When the aqueous half-reaction [SnF4(OH)2]²⁻ + 2 H⁺ + 2 e⁻ ⇌ [SnF4]²⁻ + 2 H2O is calculated with ωB97M-V/SMD//B3LYP-D4 with no outer waters (remark: this method missed its lab check; the method's mean absolute error on like measurements is 0.49 V), the standard reduction potential vs SHE is -0.07 V. When the reaction Si-O + HF → Si-F + H-O of one molecule with one Si-O bond in CH<sub>2</sub>-bridged OSG (SiCOH) with CH<sub>2</sub> at 25% of the bridging sites (modeled as Si<sub>32</sub>C<sub>16</sub>O<sub>48</sub>H<sub>32</sub>) (at a typical Si–O–Si linkage of 144°, breaking bond 1.63 Å, target Si bonded to 4 O, leaving O to 2 Si) is calculated with PBE0-D3(BJ) on r²SCAN+rVV10 geometries (remark: not checked against measurements; the glass is a bond-switching model), the energy of the molecule beside the bond before it reacts (relative to the free gas and the empty glass) is -0.45 eV. When a single gas-phase pair of neutral Na and Fe atoms (lowest potential curve found, separated-atom asymptote set to zero) is calculated with scalar-relativistic ωB97M-V (remark: not checked against measurements), the interaction energy (0.15 Å apart) is 9828.8 eV, the interaction energy (0.2 Å apart) is 5589.8 eV, the interaction energy (0.25 Å apart) is 3512.9 eV, the interaction energy (0.3 Å apart) is 2380.6 eV, the interaction energy (0.35 Å apart) is 1622.4 eV and the interaction energy (0.4 Å apart) is 1115.6 eV. We ran r2SCAN on an In atom (neighbours O at 2.04, 2.16, 2.18, 2.21, 2.21 and 2.30 Å; nearest metal Ga at 2.98 Å; 4.09 Å from the defect) at interstitial H (charge 0; as H on metal; nearest metals Zn at 1.6 Å, Ga at 2.5 Å, Zn at 2.8 Å, Ga at 3.0 Å and In at 3.2 Å) in amorphous 1:3:2 indium-gallium-zinc oxide (remark: a learned potential made the glass; the structure isn't a minimum in HSE06; this form is never the stable one in HSE06) and found that its net s spin on the atom (in its PAW sphere) is -0.001 electrons, its net p spin on the atom (in its PAW sphere) is 0.000 electrons and its net d spin on the atom (in its PAW sphere) is 0.002 electrons. We ran r2SCAN on an Al vacancy defect in Cu<sub>3</sub>Al (space group Pmmn) (a < b setting) (remark: this method missed its lab check on diffusion in compounds; its lowest form is Cu vacancy plus Cu on Al's site) and found that its migration barrier (along a) is 1.12 eV, its activation energy of diffusion, formation plus migration (along a, stoichiometric crystal at 300 °C) is 2.47 eV, its migration barrier counted from the lowest metastable state on its path (along a) is 1.08 eV, its saddle-point energy relative to the unreconstructed defect (along a) is 0.95 eV, its migration barrier (along b) is 1.12 eV and its activation energy of diffusion, formation plus migration (along b, stoichiometric crystal at 300 °C) is 2.47 eV. We ran ωB97M-V without VV10//ωB97X-D3(BJ) on gaseous FeI(CO)3 (name: tricarbonyliodoiron) (remark: a ground state's spin is unsure) and found that its dipole moment is 3.03 D. We ran rev-vdW-DF2//r²SCAN+rVV10 on the ligand transfer Cl* + Sn(acac)2 → acac* + SnCl(acac), which hands acac to a top Hf atom (originally bonded to 4 O and 3 Cl) on chlorinated monoclinic HfO2(-111), with 9.2 Cl per nm² (1.31 nm² cell) (remark: not checked against measurements; includes the strain of a crowded layer) and found that its adsorption energy before reaction (negative if bound) is -0.62 eV. When the gas-phase dissociative electron attachment e⁻ + EtC≡CEt → CH3CH2CCCH2 + CH3⁻ (parent molecule: 3-hexyne) is calculated with PBE0-D3(BJ)//ωB97X-D3(BJ) (remark: not checked against measurements), the thermochemical threshold energy at 0 K is 3.19 eV. We ran harmonic transition-state theory on r²SCAN+rVV10//rev-vdW-DF2 on SiClF* → SiCl* + F* on the Si-terminated tetragonal MoSi<sub>2</sub>(112) surface (remark: the same calculation in rev-vdW-DF2 missed its lab check on barriers; the saddle has no imaginary mode on a rigid slab; the surface itself rearranges) and found that its log10 of the forward rate constant in s⁻¹ (200 °C) is 4.8, its log10 of the forward rate constant in s⁻¹ (300 °C) is 6.1 and its log10 of the forward rate constant in s⁻¹ (400 °C) is 7.0. When Sc<sub>5</sub>Re<sub>2</sub>C<sub>7</sub> (space group Cmmm) (r²SCAN meta-GGA geometry, axes labelled b, a, c from longest to shortest) is calculated with PBEsol, the ballistic conductance per area (across the (001) plane) is 0.267 ×10¹⁵ S/m², the ballistic conductance per area (across the (100) plane) is 0.344 ×10¹⁵ S/m², the ballistic conductance per area (across the (010) plane) is 0.0889 ×10¹⁵ S/m², the ballistic conductance per area (across the (110) plane) is 0.304 ×10¹⁵ S/m², the ballistic conductance per area (across the (101) plane) is 0.292 ×10¹⁵ S/m² and the ballistic conductance per area (across the (011) plane) is 0.263 ×10¹⁵ S/m². We ran HSE06-D3(BJ)//r²SCAN+rVV10 on the reaction [C4H10O3Si]H* + HfCl4 → [C4H10O3Si]HfCl3* + HCl at a full inhibitor layer of butyltrihydroxysilane (bound by Si(nBu)(OH)3 + NH2* → SiC4H11O3* + NH3; 3.4 per nm²) on amorphous Si<sub>3</sub>N<sub>4</sub> with surface densities of 4.3 NH<sub>2</sub> and 4.3 NH per nm² (slab cell with a surface area of 1.16 nm²) (remark: not checked against measurements; its edge-sharing tetrahedra may be unusually reactive; one patch of a glass that a learned potential made; the slab has a lower form) and found that its reaction energy (from the separated reactants to the separated products) is -0.69 eV. We ran PBEsol (partly with r²SCAN force constants) + T-matrix and Boltzmann transport on C-site Mn in 3C-SiC (space group F-43m) (Q = +2 e, N<sub>unpaired</sub> = 3, Mn shifted off the lattice site (quasi-interstitial with adjacent vacancy), free-carrier scattering omitted, N<sub>defect</sub> = 1 x 10^20 cm^-3) (remark: the same calculation in r2SCAN missed its lab check on dopants that give free carriers; leaves out scattering by the defect's spin or reorientation; from a small supercell, whose images affect the defect strongly) and found that its mean phonon-defect scattering rate from the mass change alone (2 THz) is 0.20 ns⁻¹, its mean phonon-defect scattering rate from the mass change alone (3 THz) is 1.2 ns⁻¹, its mean phonon-defect scattering rate from the mass change alone (4 THz) is 5.5 ns⁻¹, its mean phonon-defect scattering rate from the mass change alone (6 THz) is 77 ns⁻¹, its mean phonon-defect scattering rate from the mass change alone (8 THz) is 93 ns⁻¹ and its mean phonon-defect scattering rate from the mass change alone (12 THz) is 47 ns⁻¹. When the 8-formula-unit cell of α-PbO<sub>2</sub>-phase TiO<sub>2</sub> containing 1 Ba and 2 Ta in place of Ti atoms (most stable arrangement identified, P1 cell fully relaxed at 0 GPa) is calculated with HSE06 on r²SCAN+rVV10 geometries (remark: not checked against measurements; the α-PbO2-type cell is partly reconstructed; the α-PbO2-type cell's phonons weren't tested), the theoretical band gap is 4.53 eV. When a Ga vacancy near the interface of Al2O3 on GaN(0001) (in GaN, 6.1 Å from interface 1 (GaN (0001), Ga face, against Al<sub>2</sub>O<sub>3</sub>), 4 N neighbours) is calculated with HSE06 (remark: one site in one model; this method missed its lab check), the vertical level above valence band of GaN (charge -1 to -2) is 2.43 eV, the relaxation energy after the vertical transition (charge -1 to -2) is 0.61 eV, the vertical level above valence band of GaN (charge -2 to -1) is 1.25 eV, the relaxation energy after the vertical transition (charge -2 to -1) is 0.56 eV and the mass-weighted displacement ΔQ between the charge states (-1/-2) is 1.9 amu^½ Å. We ran RPBE//rev-vdW-DF2 on atomic I adsorbed on Al-terminated γ-TiAl(110) (remark: the same calculation in rev-vdW-DF2 missed its lab check on binding energies) and found that its harmonic free energy of adsorption at 10 Pa (200 °C) is -1.21 eV, its harmonic free energy of adsorption at 10 Pa (300 °C) is -1.01 eV and its harmonic free energy of adsorption at 10 Pa (400 °C) is -0.81 eV. We ran r²SCAN+rVV10 on bis(ethylcyclopentadienyl)ruthenium adsorbed on a full inhibitor layer of ethanol (bound by EtOH + OH* → C2H5O* + H2O; 4.1 per nm²), less one molecule per cell, on a-TiO<sub>2</sub> (4.1 OH/nm²) (slab cell with a surface area of 1.46 nm²) (remark: not checked against measurements; one patch of a glass that a learned potential made) and found that its molecular adsorption energy (negative if bound) is -0.79 eV. When a Zn atom (bonded to 4 O; 3.44 Å from the defect) at interstitial H (charge +1; as a hydroxyl; nearest metals Zn at 2.4 Å, Zn at 2.6 Å, Zn at 2.6 Å, Zn at 3.0 Å and Ga at 3.0 Å) in amorphous Ga-Zn oxide (Ga:Zn = 1:5) is calculated with r2SCAN (remark: not checked against measurements; a learned potential made the glass; without the cell's charged background, about 0.2 eV higher per unit of positive charge; with the core hole its sign may differ), the initial-state Zn 1s binding-energy shift (relative to its element's mean in the defect-free film) is 0.40 eV and the initial-state Zn 1s binding-energy shift (relative to the same atom without the defect) is 0.17 eV. We ran RPBE on r²SCAN+rVV10 geometries on an Bi adatom on suspended graphene with a double vacancy in which 4 of the edge carbons are substituted by O (remark: the same calculation in r2SCAN+rVV10 missed its lab check) and found that its binding energy (at its deepest site, against the free atom, positive if bound) is -0.11 eV, its energy relative to the free atom (at the transition state for passing through) is 2.71 eV, its energy relative to an adatom on the pristine sheet (at its deepest site) is 0.00 eV and its energy relative to an adatom on the pristine sheet (at the transition state for passing through) is 2.59 eV. When Si–N bond cleavage by aqueous HF<sub>2</sub>⁻ in the silicon nitride cluster model Si(NH<sub>2</sub>)<sub>2</sub>F-NHSiH<sub>3</sub> (3 additional explicit H₂O, etchant at 1 mol L⁻¹, alternative pathway (associative) rather than the lowest found) is calculated with r²SCAN-D4/SMD//B3LYP-D4 (remark: this method missed its lab check; ωB97M-V's Si-N barriers are far below those from measured etch rates), the Gibbs energy barrier at 25 °C (largest rise from the reactants or any minimum reached first) is 57.4 kJ/mol. When the gas-phase reaction SiMe3(OAc) → SiMe3 + OAc is calculated with a collision-limit estimate on ωB97M-V//PBE0-D3(BJ) (remark: not checked against measurements), the log10 of an upper bound on the high-pressure rate constant in s⁻¹ (200 °C) is -38.4, the log10 of an upper bound on the high-pressure rate constant in s⁻¹ (300 °C) is -28.3 and the log10 of an upper bound on the high-pressure rate constant in s⁻¹ (400 °C) is -21.2. We ran RPBE + harmonic transition-state theory on rescaled rev-vdW-DF2 geometries and vibrations on out-diffusion of hydrogen at the (110) face of copper (1.8 H atoms per nm², from the lowest-energy site 2.15–4.3 Å below the surface to the lowest-energy site up to 2.15 Å below it, without tunneling) and found that its log10 of the rate constant in s⁻¹ (200 °C) is 9.1, its log10 of the rate constant in s⁻¹ (300 °C) is 9.8 and its log10 of the rate constant in s⁻¹ (400 °C) is 10.2. We ran PBEsol ΔSCF on r²SCAN+rVV10 geometries on an O atom (bonded to H and C) of intact adsorbed HCOOH on Co(0001) (clean surface) (coverage = 1.19/nm2) and found that its core-level O 1s binding energy (from the Fermi level, calibrated to one measured line) is 533.29 eV. When cyclo[CH2CH2CHCHCH] adsorbed on Ru(10-15) is calculated with optB88-vdW//rev-vdW-DF2 (remark: the same calculation in rev-vdW-DF2 missed its lab check), the formation energy (against CH4(g) and H2(g)) is 3.03 eV. When an O atom (neighbours Zn at 1.93 Å (which has 4 O), Zn at 1.99 Å (5 O), Zn at 2.03 Å (6 O), In at 2.09 Å (5 O)) in amorphous InGaZnO4 (cooled at 270 K/ps) (defect-free, quenched sample 7) is calculated with r2SCAN (remark: not checked against measurements; a learned potential made the glass), the initial-state O 1s binding-energy shift (relative to its element's mean in the defect-free film) is -0.05 eV.